1. ScGa₅As (I-4m2, #119): DFT-r2SCAN E_form -0.34 eV/atom
2. CO₂(210) (Pa-3, #205): DFT-r2SCAN surface formation energy 0.07 J/m²